Calculated properties

- rhombohedral O2PbV (No. 166), FM configuration: HSE06 magnetization M 0.47 μB per atom
- cubic Ni4O8SiSn (No. 216), AFM ↑↑↓↓: HLE17 magnetization M 0.00 μB per atom
- tetragonal NOScV (No. 123), constrained to the LuVNO lattice: HSE06 magnetization M 0.00 μB per atom
- monoclinic Fe5Mn2Ni3 (No. 10): r2SCAN magnetization M 2.14 μB per atom
- CoPd4Zn (P4/mmm), at 3 GPa: v2-sregTM magnetization M 0.43 μB per atom
- tetragonal Al4Co5Ti (No. 123), +3% axial strain in the [110] direction: r2SCAN magnetization M 0.17 μB per atom
- cubic CoCuIrTi (No. 216): HSE06 magnetization M 0.23 μB per atom
- cubic CdNi7 (No. 225): GAM magnetization M 0.48 μB per atom
- FeIrPtGa (F-43m), on the lattice of FeIrNiGa: optB88-vdW magnetization M 0.82 μB per atom
- trigonal CrI6LiRb2 (No. 164): PBEsol magnetization M 0.30 μB per atom
- hexagonal MoTe6V2 (No. 187): LDA magnetization M 0.18 μB per atom
- cubic Co5Ti (No. 216), (001) biaxial strain, ε = +2.25%: r2SCAN (remark: doubtful) magnetization M 1.27 μB per atom
- cubic Ba2FeO6Pt (No. 225): mBEEF magnetization M 0.60 μB per atom
- monoclinic Cu3Fe3Mn2Pt4 (No. 10): HSE06 magnetization M 1.05 μB per atom
- Fe4Pt4Ni (I4/mmm): HSE12 magnetization M 1.78 μB per atom
- hexagonal chromium titanium aluminum carbide (No. 194): r2SCAN magnetization M 0.62 μB per atom
- triclinic FeH4K2O10S2 (No. 2): PBEsol magnetization M 0.21 μB per atom
- rhombohedral B2GeMnO6 (No. 148), moments aligned ferromagnetically: HSE06 magnetization M 0.50 μB per atom
- triclinic C10H24Cu2N4O8 (No. 2), under an applied pressure of 0.5 GPa: HSE06+D3(BJ) (remark: not the ground state) magnetization M 0.04 μB per atom
- tetragonal Ba2FeO6Sc (No. 123), FM configuration: BEEF-vdW magnetization M 0.33 μB per atom
- YMnNiGe2 (I-4m2): r2SCAN magnetization M 0.78 μB per atom
- monoclinic FNa2S2V (No. 12), [010]–[100] shear strain: +3.38%: HISS magnetization M 0.00 μB per atom
- CrO (P42/mmc), -0.8% biaxial strain in the (001) plane: r2SCAN magnetization M 0.00 μB per atom
- orthorhombic CoCu4Pd (No. 47): PBEsol magnetization M 0.25 μB per atom